Computed values

| Formula | Symmetry | Functional | Mean atomic volume [Å^3/atom] |
|---|---|---|---|
| ZrAgZn2 | Fm-3m | DFT (r2SCAN) | 17 |